ωB97M-V/SMD//B3LYP-D4 with no outer waters predicts that aqueous-phase [Zr(C2H3O2)2(H2O)4]2+ (dodecahedral, singlet, ligand bound by 4 carboxyl O; ligand, in any protonation state: acetate) has a smallest Zr–O_carboxyl WBI of 0.42, a highest WBI among the bonds from Zr to the ligand's carboxyl O atoms of 0.44, a WBI_min(Zr–OH2) of 0.37 and a highest WBI among the Zr–H2O bonds of 0.44.